formula & space group & system & theory & remark & result \\
\hline
trigonal TiSnS$_{3}$Se & P3m1 & neutral tin antisite on the selenium site, 24-atom supercell & DFT (LDA) & doubtful & net spin magnetization integrated over the cell 0.290 μB; largest on-site spin moment 0.082 μB \\
GeSb2STe3 & - & neutral Sb vacancy (site 2 of 2) in a sheet, 28-atom cell & revTPSS & doubtful & net spin magnetization integrated over the cell 0.234 μB; largest on-site spin moment 0.040 μB \\
CuPt-ordered InGaAs$_{2}$ & - & neutral arsenic antisite on the indium site, 28-atom supercell & DFT-PBE & doubtful & net spin magnetization integrated over the cell 0.248 μB; largest on-site spin moment 0.040 μB \\
trigonal Sn$_{3}$N$_{4}$ (tin nitride) & P31c & neutral nitrogen vacancy (site 4 of 4), 28-atom supercell & WC & doubtful & net spin magnetization integrated over the cell 0.001 μB; largest on-site spin moment 0.000 μB \\
trigonal Cd$_{4}$S$_{3}$Se & P3m1 & cadmium-site gold (site 4 of 4), 25% Au doping & RPBE & doubtful & net spin magnetization integrated over the cell 0.132 μB; largest on-site spin moment 0.048 μB \\
monoclinic GeSi$_{2}$N$_{4}$ & Cc & neutral germanium vacancy, 28-atom supercell & DFT-PBEsol & - & net spin magnetization integrated over the cell 4 μB; largest on-site spin moment 0.463 μB \\
monoclinic MgSiO$_{3}$ (magnesium metasilicate) & C2/m & neutral magnesium antisite on the silicon site, 30-atom supercell & BLYP & - & net spin magnetization integrated over the cell 2 μB; largest on-site spin moment 0.481 μB \\
trigonal Hf$_{3}$ZrS$_{3}$Se$_{5}$ & P3m1 & hafnium-site tantalum (site 3 of 3), substituted fraction x = 1/9 & PBE+D3(BJ) & doubtful: the moment doesn't fit the electron count, so bands are partly filled on this k-mesh & net spin magnetization integrated over the cell 0.586 μB; largest on-site spin moment 0.207 μB \\
tetragonal silver gallium aluminum selenide (Ag$_{2}$GaAlSe$_{4}$) & I$\bar{4}$ & gallium-site cadmium, substituted fraction x = 1/4 & DFT-PBEsol & doubtful & net spin magnetization integrated over the cell 0.287 μB; largest on-site spin moment 0.012 μB \\
rhombohedral magnesium zinc oxide (MgZnO$_{2}$) & R$\bar{3}$m & zinc-site gold, -1.5% (0001) biaxial strain ({111} of the parent cubic lattice), 25% Au-doped & DFT-PBEsol & - & net spin magnetization integrated over the cell 0.920 μB; largest on-site spin moment 0.426 μB \\
rhombohedral manganese bismuth telluride (MnBi$_{2}$Te$_{4}$) & R$\bar{3}$m & tellurium-site iodine (next to 3 Mn), substituted fraction x = 1/16 & PBE+D3(BJ) & doubtful: the moment doesn't fit the electron count, so bands are partly filled on this k-mesh & net spin magnetization integrated over the cell 19.52 μB; largest on-site spin moment 4.101 μB \\
orthorhombic gallium aluminum arsenide (GaAl$_{4}$As$_{5}$) & Imm2 & neutral aluminum vacancy (site 1 of 2), 30-atom supercell & DFT-PBE & - & net spin magnetization integrated over the cell 1.097 μB; largest on-site spin moment 0.099 μB \\
Ge2SiN4 & Pm & neutral Ge vacancy (site 4 of 4), 28-atom cell & DFT-PBEsol & doubtful & net spin magnetization integrated over the cell 4 μB \\
rhombohedral scandium zinc indium oxide (ScZnInO$_{4}$) & R3m & zinc-site gallium, substituted fraction x = 1/4 & DFT-PBEsol & doubtful & net spin magnetization integrated over the cell 0.125 μB; largest on-site spin moment 0.014 μB \\
orthorhombic lithium palladium oxide (Li$_{2}$PdO$_{2}$) & Immm & oxygen-site nitrogen, 4.17% N doping & DFT-PBE & - & net spin magnetization integrated over the cell 1 μB; largest on-site spin moment 0.368 μB \\
trigonal HgZn$_{5}$S$_{3}$Se$_{3}$ & P3m1 & sulfur-site antimony (next to 3 Hg and 1 Zn), substituted fraction x = 1/9 & DFT-PBE & doubtful: the moment doesn't fit the electron count, so bands are partly filled on this k-mesh & net spin magnetization integrated over the cell 0.743 μB; largest on-site spin moment 0.129 μB \\
triclinic InGa$_{3}$Al$_{2}$P$_{2}$As$_{4}$ & P1 & neutral aluminum vacancy (site 3 of 4), 24-atom supercell & DFT-PBEsol & doubtful & net spin magnetization integrated over the cell 0.449 μB; largest on-site spin moment 0.063 μB \\
trigonal sodium platinum carbide (Na$_{2}$PtC$_{2}$) & P$\bar{3}$m1 & neutral carbon vacancy, 30-atom supercell & DFT (r2SCAN) & - & net spin magnetization integrated over the cell 2 μB; largest on-site spin moment 0.674 μB \\
Sn2PtS6 & P-3m1 & As substituting for S (site 1 of 3), 1 in 24 & PBE+D3(BJ) & doubtful: the moment doesn't fit the electron count, so bands are partly filled on this k-mesh & net spin magnetization integrated over the cell 0.783 μB; largest on-site spin moment 0.122 μB \\
cubic CsAlO$_{2}$ (cesium aluminate) & Fd$\bar{3}$m & aluminum-site tin, substituted fraction x = 1/8 & PBEsol+D3 & - & net spin magnetization integrated over the cell 1 μB; largest on-site spin moment 0.330 μB \\
SnSb$_{2}$Te$_{4}$ & - & tin-site iron in a sheet, substituted fraction x = 1/4 & r2SCAN+rVV10 & - & net spin magnetization integrated over the cell 4 μB; largest on-site spin moment 3.290 μB \\
rutile tin dioxide & P4$_{2}$/mnm & oxygen-site nitrogen, +3% equibiaxial strain parallel to (001), N doping level 25% & DFT (LDA) & - & net spin magnetization integrated over the cell 1 μB \\
monoclinic GeSi$_{5}$N$_{8}$ & Pm & silicon-site aluminum (site 1 of 5), 20% Al doping & hybrid DFT (HSE06) & doubtful & net spin magnetization integrated over the cell 0.002 μB; largest on-site spin moment 0.262 μB \\
rhombohedral indium gallium oxide (In$_{3}$GaO$_{6}$) & R3 & neutral indium vacancy (site 1 of 3), 40-atom supercell & DFT-PBEsol & - & net spin magnetization integrated over the cell 2.999 μB; largest on-site spin moment 0.375 μB \\